Simulation summary

hybrid DFT (HSE06) gives interstitial oxygen near the interface between amorphous ZrO2 and the underlying amorphous Al2O3 (interface 1, depth 0.9 Å into a-Al2O3, CN(Al) = 2 and CN(Zr) = 1 for charge +2, CN(Al) = 3 for charge -2) (remark: one site in one model; the defect moves or rebonds away from this site; not converged with the cell's size; its depth differs with its charge; this method missed its lab check) a 0/-2 CTL referenced to the VBM of amorphous ZrO2 of 2.23 eV, a (0/-2) charge transition level below the CBM of amorphous ZrO2 of 2.83 eV, a 0/-2 CTL referenced to the VBM of amorphous Al2O3 of 2.25 eV and a (0/-2) charge transition level below the CBM of amorphous Al2O3 of 3.19 eV.